DFT results

Q: What does r2SCAN+rVV10 give for tetrakis(tert-butoxo)hafnium adsorbed on amorphous Al2O3 with 7.2 F per nm² (2.22 nm² cell) (remark: not checked against measurements; includes a rearrangement of the surface; one patch of a glass that a learned potential made; the slab has a lower form)?
A: The adsorption energy of the intact molecule, negative when bound is -2.80 eV.